Calculated properties

| Compound | Space group | Case | Theory | Remark | Result | measured |
|---|---|---|---|---|---|---|
| Cu2 Se3 Si1 | Cc | - | HSE06 | - | theoretical E_gap 1.40 eV | - |
| As1 Fe1 Mn1 | P6̄2m | double counting: fixed, bands: r2scan, kelvin: 300 | r²SCAN+DMFT at 300 K with a fixed double counting, paramagnetic | - | charge gap of the paramagnetic DMFT solution 0.0 eV; largest long-time local moment (z component, paramagnetic DMFT) 3.41 μ_B; largest instantaneous local magnetic moment along one axis from DMFT 3.60 μ_B | - |
| X2-Lu2SiO5 | C2/c | (10-1) surface | r2SCAN | - | ionization potential (IP) 7.12 eV | - |
| Na1 Sc1 Te2 | R3̄m | - | r2SCAN | - | magnetic moment per atom 0.00 μB/atom | - |
| Au1 P1 Sr1 (112̄3) surface | P6₃/mmc | - | r²SCAN+rVV10 | - | specific surface energy 0.99 J/m^2 | - |
| Mg2Si2AsP3 | C2 | (11-1) surface | r2SCAN | - | specific surface energy 0.86 J/m^2 | - |
| wurtzite AlN | P63mc | - | HSE06 | - | magnetic moment per atom 0.00 μB/atom | - |
| Cs1 O8 P2 Ta1 | C2/m | - | r2SCAN | - | mean atomic volume 16.9 A^3/atom | - |
| bismuth diselenide | C2/m | - | HSE06 | - | theoretical E_gap 1.17 eV | - |
| Mn3Ir | P63/mmc | (20-21) surface | r2SCAN | - | specific surface energy 1.95 J/m^2 | - |
| stannite-type CuZn₂InSe₄ | - | - | r2SCAN | - | mean atomic volume 23.6 A^3/atom | - |
| MgAl2GeN4 | I-42m | - | r2SCAN | - | mass per unit volume 3.89 g cm⁻³; energy relative to competing phases 38 meV atom⁻¹; E_coh 5.14 eV per atom | - |
| Ta6Fe16Ge7 | Fm-3m | - | r2SCAN | - | mean atomic volume 13.3 A^3/atom | - |
| Ba2 Ce1 Mn1 O5 | Cmc2₁ | - | r²SCAN+U | - | theoretical min. direct gap 1.33 eV | - |
| Co1 P1 Te1 | Pbca | - | r2SCAN | - | magnetic moment per atom 0.00 μB/atom | - |
| silicon monoselenide | Pnma | - | r²SCAN+rVV10 | - | mean atomic volume 21.9 A^3/atom | - |
| lithium nitrate | R3̄c | - | G₀W₀@r²SCAN | - | theoretical smallest direct gap from G0W0 with spin-orbit coupling 7.73 eV; theoretical ΔEg (direct minus fundamental, SOC-corrected G0W0) 0.42 eV | - |
| barium orthoarsenate | R3̄m | - | HSE06 | - | theoretical min. direct gap 6.49 eV | - |
| yttrium sesquisulfide | Pnma | - | r2SCAN | - | mass per unit volume 4.20 g cm⁻³; energy relative to competing phases 17 meV atom⁻¹; E_coh 5.81 eV per atom | Y2S3 (P21/m): cohesive energy = 5.91 eV per atom (heats of formation); Y2S3 (monoclinic, P21/m): density = 3.87 g/cm³ (theoretical density) |
| Bi5 Fe2 O12 | C2/m | - | r²SCAN+U | - | energy gain of the lowest magnetic state found (collinear or noncollinear) over the trial's own order 0.0 meV per magnetic atom; energy gain of noncollinear order at fixed geometry 0.0 meV per magnetic atom; energy lowering from the most stable collinear to a non-collinear spin structure 0.0 meV per magnetic atom; stabilisation energy of non-coplanar magnetic order with respect to the lowest-energy planar or collinear order 0.0 meV per magnetic atom; stabilisation of the most favourable collinear or non-collinear magnetic structure with respect to FM 0.0 meV per magnetic atom; net magnetization after relaxing the spin orientations 0.41 T | - |
| Sc2Ni21B6 | Fm-3m | - | r2SCAN | - | ΔHf -0.36 eV per atom | - |
| Ba1 S2 Sn1 | P2₁/c | - | r²SCAN+rVV10 | - | mass per unit volume 4.62 g cm⁻³; energy relative to competing phases -15 meV atom⁻¹; E_coh 4.49 eV per atom | density = 4.65 g/cm³ (monoclinic, calculated from X-ray cell) |
| paramontroseite vanadium dioxide | Pnma | - | HSE06 | - | magnetic moment per atom 0.33 μB/atom | - |
| F6 Mg1 Mo1 | R3̄ | - | derived from the RPA on the spins' coupling (on r²SCAN+U's orbitals) | too small to rank the orders | EFM − E_AFM for the lowest antiparallel configuration (RPA) 0.0 meV per magnetic atom | - |